With ωB97X-D3(BJ), we obtain for gaseous CdF⁻ (singlet, anion of: cadmium monofluoride) a Cd–F distance of 2.197 angstrom.

Calculations on gaseous CdF2 with PBE0-D3(BJ) yield an interatomic distance between the central cadmium atom and the fluorine atom of the ligand of 1.919 angstrom, a partial charge on the central Cd from IAO population analysis of 1.51 e and a central-atom Cd charge from Bader charge analysis of 1.35 e.